{"formula": "amorphous InGaZnO4 (cooled at 270 K/ps)", "case": "O atom (bonded to 1 Ga and 3 Zn; 2.53 Å from the defect) at an O vacancy holding two H (charge 0; as two H on metals; the missing O was bonded to 1 In, 1 Ga and 2 Zn; nearest metals Ga at 1.8 Å, Zn at 2.0 Å, In at 2.2 Å, Zn at 2.3 Å and In at 3.6 Å)", "xc": "r²SCAN", "remark": "not checked against measurements; a learned potential made the glass; with the core hole its sign may differ", "initial-state contribution to the O 1s binding energy shift from the average over O atoms in the defect-free film [eV]": 0.16, "initial-state O 1s core-level binding energy shift relative to the same atom in the defect-free structure [eV]": -0.08}